Calculated properties

compound & symmetry & functional & number of interstitial electrons per formula unit \\
\hline
Sc$_{7}$Zr$_{2}$ & Cmcm & DFT (r2SCAN) & 0.41 \\
CaLu$_{2}$ & Fd-3m & DFT (r2SCAN) & 0.03 \\
Ti$_{8}$Ni$_{3}$Ru & P4/mmm & DFT (r2SCAN) & 0.66 \\
HfTi$_{4}$Ni & P4/mmm & DFT (r2SCAN) & 0.40 \\
HfZrAg$_{3}$ & P4/nmm & DFT (r2SCAN) & 0.04 \\
Zr$_{5}$Ru$_{3}$ & P4/mmm & DFT (r2SCAN) & 0.25 \\
Sc$_{3}$ZrN$_{3}$ & I-43m & DFT (r2SCAN) & 0.05 \\
MgZr$_{2}$ & I4/mmm & DFT (r2SCAN) & 0.10 \\
Zr$_{4}$ZnAl & I422 & DFT (r2SCAN) & 0.15 \\
MgZrTi & P4/nmm & DFT (r2SCAN) & 0.07 \\
Y$_{16}$Mg$_{3}$Ir$_{4}$Al & R3m & DFT (r2SCAN) & 0.32 \\
Ca2Mg6In3 & P-62m & DFT (r2SCAN) & 0.55 \\